Calculated properties

With LDA on r2SCAN+rVV10 geometries, we obtain for an MFM capacitor of tetragonal (P4mm) PbTiO3 (001) with its Co-terminated CoAl(001) top and bottom electrodes shorted (16 cation planes, lower termination TiO2, upper termination PbO, CsCl-structured CoAl electrodes epitaxially strained to the film, no intermixing, single domain) (remark: not checked against measurements; carriers spilled into the film in r2SCAN+rVV10, so barriers and fields reflect a pinned band edge, not the interface; sensitive to spin) a difference between the polarities in the two interfaces' mean electron barrier (polarized up minus down) of 0.14 eV.
With TASK on r2SCAN+rVV10 geometries, we obtain for a shorted capacitor of polar (Pca21) Hf0.5Zr0.5O2 (111) between Rh(111) electrodes (6 cation planes thick, ordered alloy, fcc Rh strained to fit the film, abrupt single-domain model, polarization counted from cubic fluorite, with 1/2 O removed and 1/2 N added for each outermost cation at its top interface) (remark: not checked against measurements) a difference between the polarities in the two interfaces' mean electron barrier (polarized up minus down) of -0.18 eV.
Calculations on a wurtzite-phase AlN(0001) layer between two platinum (111) contacts held at the same potential (8 cation planes thick, fcc Pt strained to fit the film, single domain, with 1/3 O added for each outermost cation at its top interface) with r2SCAN+rVV10 (remark: not checked against measurements; an electrode reconstructed; an interface reacted) yield a difference between the polarities in the two interfaces' mean electron barrier (polarized up minus down) of -0.60 eV, an energy difference between the polarities (polarized up minus down) of 0.58 J/m² and a voltage on the top electrode that makes both polarities equally stable (to first order) of -0.22 V.
With r2SCAN+rVV10, we obtain for a shorted capacitor of polar (Pca21) Hf0.5Zr0.5O2 (001) on Ti-ended TiN(111) and under Au(111) (8 cation planes thick, ordered alloy, rock-salt TiN and fcc Au strained to fit the film, abrupt single-domain model, polarization counted from cubic fluorite) (remark: not checked against measurements; an electrode reconstructed) a difference between the polarities in the two interfaces' mean electron barrier (polarized up minus down) of 1.01 eV, an energy difference between the polarities (polarized up minus down) of -1.87 J/m² and a voltage on the top electrode that makes both polarities equally stable (to first order) of 1.70 V.
Calculations on a shorted metal-ferroelectric-metal structure of Pca2_1 Hf0.5Zr0.5O2(001) with Ti-terminated TiN(111) as top and bottom electrodes (8 cation planes thick, ordered alloy, rock-salt TiN strained to fit the film, abrupt single-domain model, polarization counted from cubic fluorite, with Hf in place of all the outermost cations at its top interface) with RPBE on r2SCAN+rVV10 geometries (remark: not checked against measurements) yield a difference between the polarities in the two interfaces' mean electron barrier (polarized up minus down) of 0.32 eV and an energy difference between the polarities (polarized up minus down) of 0.02 J/m².
With r2SCAN+rVV10, we obtain for a shorted capacitor of polar (Pca21) ZrO2 (001) between Mo(110) electrodes (8 cation planes thick, bcc Mo strained to fit the film, abrupt single-domain model, polarization counted from cubic fluorite, with 1/2 H added for each outermost cation at its top interface) (remark: not checked against measurements) a difference between the polarities in the two interfaces' mean electron barrier (polarized up minus down) of -0.11 eV, an energy difference between the polarities (polarized up minus down) of -0.13 J/m² and a voltage on the top electrode that makes both polarities equally stable (to first order) of 0.12 V.
Calculations on a shorted capacitor of polar (Pca21) ZrO2 (111) between Ru(0001) electrodes (6 cation planes thick, hcp Ru strained to fit the film, abrupt single-domain model, polarization counted from cubic fluorite, with 1/2 H added for each outermost cation at its top interface) with TASK on r2SCAN+rVV10 geometries (remark: not checked against measurements) yield a difference between the polarities in the two interfaces' mean electron barrier (polarized up minus down) of -0.14 eV.
Calculations on a hexagonal wurtzite Al0.67Sc0.33N(0001) slab between the Ti-terminated (111) surfaces of two TiN electrodes shorted together (8 cation planes thick, ordered alloy with zigzag chains of the rarer cation, rock-salt TiN strained to fit the film, single domain, with Y in place of all the outermost cations at its top interface) with RPBE on r2SCAN+rVV10 geometries (remark: not checked against measurements; the electrode is strained by up to 5.6%; an interface reacted; carriers spilled into the film in r2SCAN+rVV10, so barriers and fields reflect a pinned band edge, not the interface) yield a difference between the polarities in the two interfaces' mean electron barrier (polarized up minus down) of 0.26 eV.
Calculations on a shorted capacitor of polar (Pca21) Hf0.5Zr0.5O2 (001) on Ti-ended TiN(111) and under Pd(111) (8 cation planes thick, ordered alloy, rock-salt TiN and fcc Pd strained to fit the film, abrupt single-domain model, polarization counted from cubic fluorite) with RPBE on r2SCAN+rVV10 geometries (remark: not checked against measurements; the top electrode is strained by up to 5.4%) yield a difference between the polarities in the two interfaces' mean electron barrier (polarized up minus down) of 0.97 eV and an energy difference between the polarities (polarized up minus down) of -1.96 J/m².
With PBEsol on r2SCAN+rVV10 geometries, we obtain for a shorted capacitor of wurtzite Al0.67Sc0.33N (0001) between Mo(110) electrodes (8 cation planes thick, ordered alloy with zigzag chains of the rarer cation, bcc Mo strained to fit the film, single domain, with Y in place of all the outermost cations at its top interface) (remark: not checked against measurements; an interface reacted; carriers spilled into the film in r2SCAN+rVV10, so barriers and fields reflect a pinned band edge, not the interface) a difference between the polarities in the two interfaces' mean electron barrier (polarized up minus down) of 0.67 eV.
With r2SCAN+rVV10, we obtain for (001)-oriented polar orthorhombic Hf0.5Zr0.5O2 (space group Pca2_1) between short-circuited (110)-oriented molybdenum electrodes (t = 8 cation layers, cation-ordered, Mo (bcc) strained to lattice-match the film, abrupt monodomain model, P = 0 for cubic fluorite, 1/2 excess O per outermost cation site at the upper interface) (remark: not checked against measurements) a difference between the polarities in the two interfaces' mean electron barrier (polarized up minus down) of 0.13 eV.
With LDA on r2SCAN+rVV10 geometries, we obtain for (001)-oriented polar orthorhombic HfO2 (space group Pca2_1) between short-circuited (110)-oriented molybdenum electrodes (8 cation planes thick, bcc Mo strained to fit the film, abrupt single-domain model, polarization counted from cubic fluorite, with 1/2 H added for each outermost cation at its top interface) (remark: not checked against measurements) a difference between the polarities in the two interfaces' mean electron barrier (polarized up minus down) of 0.00 eV and an energy difference between the polarities (polarized up minus down) of -0.17 J/m².
Calculations on the bottom Pt(111) / wurtzite Al0.67Sc0.33N (0001) / top Au(111) capacitor at short circuit (8 cation planes thick, ordered alloy with zigzag chains of the rarer cation, fcc Pt and fcc Au strained to fit the film, abrupt single-domain model) with RPBE on r2SCAN+rVV10 geometries (remark: not checked against measurements) yield a difference between the polarities in the two interfaces' mean electron barrier (polarized up minus down) of -0.56 eV and an energy difference between the polarities (polarized up minus down) of -0.19 J/m².
With TASK on r2SCAN+rVV10 geometries, we obtain for (001)-oriented polar orthorhombic Hf0.5Zr0.5O2 (space group Pca2_1) between short-circuited (110)-oriented tungsten electrodes (8 cation planes thick, ordered alloy, bcc W strained to fit the film, abrupt single-domain model, polarization counted from cubic fluorite, with Hf in place of all the outermost cations at its top interface) (remark: not checked against measurements) a difference between the polarities in the two interfaces' mean electron barrier (polarized up minus down) of -0.02 eV.
Calculations on a slab of Pca2_1 Hf0.5Zr0.5O2(111) in contact on both sides with the (111) surface of short-circuited iridium electrodes (6 cation planes thick, ordered alloy, fcc Ir strained to fit the film, abrupt single-domain model, polarization counted from cubic fluorite, with 1/2 O removed and 1/2 N added for each outermost cation at its top interface) with RPBE on r2SCAN+rVV10 geometries (remark: not checked against measurements) yield a difference between the polarities in the two interfaces' mean electron barrier (polarized up minus down) of -0.20 eV and an energy difference between the polarities (polarized up minus down) of 0.04 J/m².